* In2AlN3 (space group P-3m1, trigonal): LDA lowest optical phonon at the zone centre (negative if imaginary) 116.0 cm⁻¹
* AlInPAs (space group P3m1, trigonal), under biaxial strain of +1% in the (0001) plane: RPBE lowest optical phonon at the zone centre (negative if imaginary) 63.05 cm⁻¹
* ZnAl13Co2 (space group Amm2, orthorhombic): PET-OMat-S (machine-learned potential) (remark: doubtful: it relaxed to a cell whose proportions differ from the given one's by over 8%) lowest optical phonon at the zone centre (negative if imaginary) 35.94 cm⁻¹
* GaIn2As3 (space group Imm2, orthorhombic): PBEsol lowest optical phonon at the zone centre (negative if imaginary) 51.27 cm⁻¹
* RuBr3, sheet: PBE lowest optical phonon at the zone centre (negative if imaginary) 59.81 cm⁻¹
* TaVSe5 (space group Cmmm): PBEsol lowest optical phonon at the zone centre (negative if imaginary) -111.3 cm⁻¹
* Zr2N2O (space group I4/mmm, tetragonal): MACE-MPA-0 (machine-learned potential) lowest optical phonon at the zone centre (negative if imaginary) 130.9 cm⁻¹
* ZrTe2, sheet, isotropic in-plane strain of -1.5%: PBEsol lowest optical phonon at the zone centre (negative if imaginary) 97.00 cm⁻¹